DFT results

InAl2P2As (Cm, monoclinic), (010) surface plane, 10.0 Å thick film; PET-OMat-S (machine-learned potential); surface energy γ: 0.7 J/m²